monoclinic Rb₂MgThSe₄ in No. 10 by PET-OMat-S (machine-learned potential) -> ΔH_f -1.45 eV atom⁻¹
tetragonal Zr₈SnGe₃ in No. 107 by PBEsol -> ΔH_f -0.67 eV atom⁻¹
cubic Ag₂P in No. 225 by PBEsol -> average volume per atom 17.8 Å^3/atom
monoclinic InGaAlVAs₄ in No. 6 by r2SCAN -> CBM effective mass 1.26 m₀
tetragonal Li₂NaAuO in No. 123 by PBEsol on HSE06 bands + SOC -> directionally averaged electron mobility at 300 K 161.0 cm²/(V s), electron mobility in the ab plane at 300 K 137.5 cm²/(V s), electron mobility μ_e in the c direction at 300 K 207.9 cm²/(V s), 300 K hole mobility μ_p, avg. over crystal directions 274.3 cm²/(V s), mobility of holes parallel to the basal plane at T = 300 K 308.8 cm²/(V s), hole drift mobility μ_p (∥ c, T = 300 K) 205.2 cm²/(V s)
TiCrSi4C6 in Pmm2 by PBEsol -> net magnetization 0.09 Bohr magnetons per atom
cubic Ni₂AuSn in No. 225 by LDA (VWN) -> DOS near E_F (about ±0.2 eV) 0.535 states/eV per atom, average electron speed at the Fermi level 6.635 10⁵ m/s
rhombohedral BSe (boron monoselenide) in No. 166, +1% biaxial strain in the (0001) plane by r2SCAN+D3(BJ) -> lattice parameter a 3.284 Å, volumetric mass density 4.541 g/cm³, average nearest-neighbor distance 1.892 Å, minimum first-shell distance around Se 2.104 Å, longest Se bond length in the first coordination shell 2.104 Å